First-principles data

formula & space group & functional & particle elongation (Gibbs–Wulff construction) & flatness of the Wulff polyhedron & percentage area of the main crystallographic form in the equilibrium habit [%] & Wulff-averaged surface energy [J m⁻²] & E_form (5 nm NP) [eV per atom] & sphericity Ψ of the equilibrium particle shape \\
\hline
HgNaPO4 & Cmcm, No. 63 & DFT-r2SCAN & 1.34 & 1.31 & 33 & 0.49 & -1.842 & 0.891 \\